Simulation summary

According to r2SCAN+rVV10, bismuth substituting for niobium (4-fold site) in pentaniobium trisilicide (Fmmm, no. 69) (1/20 substitution) has an energy of substitution of 5.84 eV.
At the PET-OMat-S (machine-learned potential) level, Ti substituting for Al in 2H-CuAlO2 (P63/mmc) (1 in 18) shows an energy of substitution of 0.85 eV.
At the SCAN+rVV10 level, the (100) surface of TiV2WN2 (Imm2) (5.9 Å film) (remark: doubtful: it includes the strain energy of another functional's geometry) shows an E_surf of 2.48 J m⁻².
At the DFT (r2SCAN) level, Ag2SnTe3 (Cc, no. 9) shows a cell length a of 7.843 Å, a cell length b of 13.75 Å, a length of lattice vector c of 7.885 Å and a β angle of the conventional unit cell of 108.6 deg.
At the DFT-LDA level, RbBrF (I4/mmm, no. 139) shows an isotropic shear modulus μ (Hill approximation) of 11.57 GPa, an E_VRH of 30.86 GPa, a Poisson's ratio (Hill) of 0.334, a speed of sound (longitudinal, polycrystalline) of 3.323 km/s, a polycrystalline shear wave velocity of 1.659 km/s and a θ_D^el of 191.3 K.
According to DSH, YAlO3 (Pnma) has a theoretical maximum gap around the Fermi energy of 8.938 eV and a theoretical E_gap (HOMO-LUMO) of 8.938 eV.
According to DFT (r2SCAN), manganese substituting for chromium (6-fold site) in Cr3AgO8 (P-1, no. 2) (1/9 substitution) has a total spin magnetic moment of the cell of 10 μB and a largest on-site spin moment of 3.338 μB.
According to DFT (r2SCAN), the (110) face of HfZr4Ag (P4/mmm, no. 123) (d_slab = 6.6 Å) has an E_surf of 1.65 J m⁻².
According to DFT-LDA, the (110) face of MnCoO4 (Imma, no. 74) (d_slab = 4.0 Å) (remark: doubtful: it includes the strain energy of another functional's geometry) has an E_surf of 1.19 J m⁻².
According to hybrid DFT (HSE06), the (010) face of Ag2AuGaF6 (C2/m, no. 12) (d_slab = 17.1 Å) has a CBM depth below vacuum of 4.35 eV.
According to MS1, a neutral As interstitial in InGaAs2 (R3) (32-atom cell, from the pure elements) (remark: doubtful: it includes the strain energy of another functional's geometry) has an E_form of 2.13 eV.
At the mTASK level, strontium substituting for sodium in NaBC (P63/mmc, no. 194) (12.5% Sr doping) (remark: doubtful) shows a total spin magnetic moment of the cell of 0.948 μB.
At the WC level, iron substituting for nickel (6-fold site) in HfNiAl (P-62m, no. 189) (1/9 substitution) shows a density of states within about 0.4 eV of the Fermi energy of 0.549 states/eV per atom.
At the DFT (r2SCAN) level, ordered Al0.25Ga0.75Sb0.5As0.5 (Amm2, no. 38) shows a direction-averaged hole mass m_h (harmonic mean) of 0.117 m_e and an E_mix (ref. Al2SbAs and Ga2SbAs, both Cmmm) of 5.301 meV per atom.
At the hybrid DFT (HSE06) level, Cr2MnZnF8 (C2/m, no. 12) (remark: not the ground state) shows a cell length a of 6.901 Å, a cell length b of 6.657 Å and a length of lattice vector c of 6.728 Å.
At the MACE-MPA-0 (machine-learned potential) level, Ca substituting for Lu in Lu2Sn2O7 (Fd-3m) (1 in 8) shows an energy of substitution of 2.42 eV.